Computed values

According to rev-vdW-DF2, the H-transfer step from adsorbed CHCHCHCHCHO to the Ru(0001) surface, CHCHCHCHCHO* → CHCHCCHCHO* + H* (remark: this method missed its lab check) has an activation barrier from the adsorbed reactant of 0.26 eV.